## a-In–Ga–Zn–O with cation ratio In:Ga:Zn = 1:3:2, Ga atom (bonded to 4 O at 1.81 to 1.90 Å) (the lower in coupling of 2 such), quenched sample no. 7, free of defects
HSE06 on r2SCAN geometries results
remark: such values missed their lab check; a learned potential made the glass
NQCC C_Q for Ga-71: 10.9 MHz

## triclinic IrTe<sub>2</sub>, r2SCAN-relaxed structure, a < b < c
r2SCAN + SOC + Boltzmann transport with a constant mean free path results
remark: the same calculation in r2SCAN missed its lab check; without dispersion, so weakly bound layers or chains may lie too far apart; the mean Hall coefficient's sign depends on the scattering that is assumed; so anisotropic that a polycrystal's value can lie far from the mean
apparent carrier conc. n<sub>Hall</sub> at 295 K (from magnitude of avg. R<sub>H</sub>): 1.45 ×10²² cm⁻³
Hall mobility at 295 K divided by the mean free path in nm: 1.37 cm2/V·s

## underdense amorphous InGaZnO<sub>4</sub> of density 5.24 g/cm³, Zn atom (neighbours O at 1.90, 1.92 and 1.93 Å; H at 1.79 Å; nearest metal In at 2.94 Å; 1.79 Å from the defect) at interstitial H (charge -1; as H on metal; nearest metals Zn at 1.8 Å, In at 1.9 Å, In at 2.8 Å, Ga at 2.8 Å and In at 3.1 Å)
r2SCAN ΔSCF results
remark: not checked against measurements; a learned potential made the glass; usually not the lowest form at this charge; without the cell's charged background, about 0.2 eV higher per unit of positive charge
Zn 2p chemical shift in binding energy, referenced to the average of all Zn sites in the defect-free film: -0.32 eV

## anatase TiO2 with 1 Sr for Ti and 2 interstitial H in 8 formula units, lowest arrangement found, stress-free, space group P2
r2SCAN+rVV10 results
remark: not checked against measurements
effective number of nearest neighbors around Sr: 5.9
maximum displacement of strontium atoms from their ideal sites: 0.16 Å
maximum displacement of oxygen atoms from their ideal sites: 1.00 Å
average H bond length: 0.974 Å
minimum bond length around H: 0.974 Å
effective number of nearest neighbors around H: 1

## Br-covered Cu(100) at a coverage of 11.8 Br atoms/nm², starting from the clean surface, reaction HBr(g) → Br(surface) + 1/2 H2(g), periodic surface cell, 1.01 nm² in area
r2SCAN+rVV10 results
remark: this method missed its lab check; a rebuilt layer, which a real surface needn't reach
average reaction energy from zero to this coverage: -1.09 eV

## beta-Ga2O3 in C2/m, Mg on Ga's site, octahedral Ga site, charge -1, no free-carrier scattering, averaged over directions
r2SCAN + T-matrix and Boltzmann transport results
remark: this method missed its lab check on dopants that give free carriers; the defect's scattering is probably a little low
κ<sub>L</sub> at 300 K with 1 × 10¹⁷ defects/cm³: 18.7 W m⁻¹ K⁻¹
lattice thermal conductivity at 300 K for a defect concentration of 1 × 10¹⁸ cm⁻³: 18.7 W m⁻¹ K⁻¹
phononic thermal conductivity at 300 K with 1 × 10¹⁹ defects per cubic centimetre: 18.6 W m⁻¹ K⁻¹
lattice thermal conductivity at 300 K for a defect concentration of 1 × 10²⁰ cm⁻³: 17.9 W m⁻¹ K⁻¹
phonon thermal conductivity at 300 K and a defect density of 1 × 10²¹ cm⁻³: 14.0 W m⁻¹ K⁻¹

## hexagonal TaN in P-6m2, WC-type structure, in hydrostatic tension
r²SCAN results
remark: past the first instability in r2SCAN
elastic strain energy per atom at an average linear strain of 12%: 1074.8 meV atom⁻¹
elastic strain energy per atom at an average linear strain of 14%: 1377.8 meV atom⁻¹
elastic strain energy per atom at an average linear strain of 16%: 1695.6 meV atom⁻¹
elastic strain energy per atom at an average linear strain of 18%: 2023.5 meV atom⁻¹
elastic strain energy per atom at an average linear strain of 20%: 2356.7 meV atom⁻¹

## the gas-phase dissociative electron attachment e⁻ + CdO → Cd + O⁻
CCSD(T)//ωB97X-D3(BJ) results
remark: not checked against measurements; the neutral has a lower form
E<sub>th</sub> (thermochemical, 0 K): -0.77 eV

## InN, B dopant on a N site, μ_B = -2.55 eV and μ_N = -0.2 eV, referenced to the elements
r2SCAN with HSE06 band edges + a hydrogenic model with r2SCAN's band mass results
remark: an unsure finite-size correction; not checked against measurements
defect formation energy of the +1 charge state for E<sub>F</sub> at the valence band edge: 3.53 eV
defect formation energy of the 0 charge state for E<sub>F</sub> at the valence band edge: 4.21 eV

## near-interfacial N-DB (backed by 2 Si, H added) in the Si<sub>3</sub>N<sub>4</sub>/Si(001) stack, a-Si<sub>3</sub>N<sub>4</sub> side of interface 2, d = 4.1 Å
r²SCAN results
remark: one site in one model; shallow levels aren't counted; a lower structure may be missing
charge state stable for all Fermi levels in the Si band gap: 0.00 e

## cubic RuAl in Pm-3m, surface step with line direction [1-11] on the (110) plane, non-reconstructed (6 5 -1) vicinal slab, 1 ML step height, 13.4 Å terrace width
r2SCAN+rVV10 on rescaled PBEsol geometries results
remark: this method missed its lab check; run without spin, though a magnetic state lies lower
ledge formation energy per edge repeat unit: 869 meV
ledge energy per unit length: 168.3 meV/Å

## rock-salt MgO with 1 Be for Mg in 16 formula units, (001) film at 0% biaxial strain, space group R3m, pseudocubic axes a ≤ b, single domain at 0 K and fixed strain
LDA results
remark: the same calculation in r2SCAN+rVV10 missed its lab check; r2SCAN+rVV10 misses the rise in permittivity seen in real (Be,Mg)O films
static relative permittivity ε<sub>r</sub> (lowest principal value): 9.68
intermediate principal value of the static permittivity tensor: 9.68
highest principal value of the static permittivity tensor: 10.5

## appearance of Br⁺ from gaseous CuBr<sub>2</sub> under electron impact (co-products: CuBr + 2 e⁻)
B2GP-PLYP-D3(BJ)//ωB97X-D3(BJ) results
remark: not checked against measurements; the double hybrid and the other functionals disagree
E<sub>th</sub> (thermochemical, 0 K): 12.97 eV

## monoclinic HfO<sub>2</sub> in P2<sub>1</sub>/c, complex formed by a Si dopant on a Hf site and the H interstitial, charge -1, C1 symmetry, local vibrational mode: the 3rd highest of 6
r²SCAN results
modal KE fraction (O neighbour, 1.64 Å from defect Si): 0.46
fractional contribution of the defect's hydrogen atom to the kinetic energy of the mode: 0.30
modal KE fraction (O neighbour, 1.63 Å from defect Si): 0.12
fractional contribution of the defect's silicon atom to the kinetic energy of the mode: 0.09

## beta-Si3N4 in P63/m, P on Si's site, charge -1, atom: N with 2 Si at 1.74 Å and 1 P at 1.77 Å, 1.7 Å from the defect
PBEsol ΔSCF on r2SCAN geometries results
remark: such values missed their lab check
N 1s core-level shift relative to the same site in the perfect crystal: -0.52 eV
N 1s binding energy minus its site-averaged value in the defect-free lattice: -0.43 eV

## isolated Ar⁰–Pb⁰ atom pair, lowest-lying state found, central collision (b = 0), energy in the centre-of-mass frame
scalar-relativistic PBE0 results
remark: not checked against measurements
closest-approach distance at 300 eV: 0.881 Å
closest-approach distance at 1000 eV: 0.634 Å
closest-approach distance at 3000 eV: 0.4424 Å

## Zn-Sn co-doped wurtzite AlN with 12.5% Zn and 12.5% Sn on the cation sites, cell and ions relaxed to zero stress, one Al<sub>36</sub>Zn<sub>6</sub>Sn<sub>6</sub>N<sub>48</sub> SQS cell, single ferroelectric domain
r2SCAN+rVV10 results
clamped-ion piezoelectric coefficient e33: -0.52 C/m2
relaxed-ion minus clamped-ion piezoelectric constant e33: 1.98 C/m2
clamped-ion elastic modulus C33: 446 GPa

## I-transfer step from adsorbed WO<sub>2</sub>I<sub>2</sub> to the W(110) surface, WO<sub>2</sub>I<sub>2</sub>* → WO<sub>2</sub>I* + I*
harmonic transition-state theory on r2SCAN+rVV10//rev-vdW-DF2 results
remark: the same calculation in rev-vdW-DF2 missed its lab check on barriers
log10 k<sub>f</sub>(200 °C) in s⁻¹: 10.5
log10 k<sub>f</sub>(300 °C) in s⁻¹: 10.9
log10 k<sub>f</sub>(400 °C) in s⁻¹: 11.1
log₁₀(k_−1/s⁻¹), reverse step, per site with θ = 1 for each reacting adsorbate, T = 300 °C: 10.0
log10 of the reactive sticking coefficient at 300 °C: 0.0

## gas-phase reaction Ba(OMe)2 → Ba(OMe) + OMe
a collision-limit estimate on r2SCAN-D4//PBE0-D3(BJ) results
remark: not checked against measurements
common logarithm of an upper bound on the high-pressure-limit rate constant in s⁻¹ at 200 °C: -24.6
common logarithm of an upper bound on the high-pressure-limit rate constant in s⁻¹ at 300 °C: -17.4
common logarithm of an upper bound on the high-pressure-limit rate constant in s⁻¹ at 400 °C: -12.4

## fluorinated wurtzite ZnO(10-10), with 11.9 F per nm², surface F atom (bonded to 3 Zn; 3.2 Å below the adsorbate-free surface's top heavy atom) beside reacted HCOOH (split into CHO2 (on Zn) and H (on O)), coverage 0.75 per nm²
r2SCAN on r2SCAN+rVV10 geometries results
remark: the surface is metastable, as it has a lower form; other products may be lower
Bader charge on F in the ground state: -0.79 e
final-state Bader charge of F, including the core-hole charge: -0.07 e

## single Ru atom on Se-deficient freestanding monolayer 1T-PtSe<sub>2</sub>, with a closest pair of Se atoms removed from the top and bottom surfaces, adsorbed state, relaxed
r2SCAN+rVV10 results
remark: this method missed its lab check
out-of-plane distance from the centre plane of the sheet: 1.30 Å

## single copper solute atom on a substitutional site 4.6 Å below the (110) surface of niobium
rev-vdW-DF2 results
remark: this method missed its lab check on pure metals
ΔE<sub>sub</sub> (Cu from Cu(s), Nb to Nb(s)): 0.38 eV

## α-cristobalite SiO2(101) with 4.9 F per nm², after replacing 3.7 O per nm² by 2 F each, 1.63 nm² cell
rev-vdW-DF2//r2SCAN+rVV10 results
ΔE<sub>vac</sub> vs. the unmodified surface (referenced to the potential deep in the slab): 0.12 eV

## initially bare Ru(0001), after adsorbing 7.9 F per nm², removal of one surface atom as RuF(g), 0.76 nm² cell
r2SCAN+rVV10 results
remark: not checked against measurements; an upper bound
lowest removal energy found among the sites, with any ligands supplied by the surface: 6.99 eV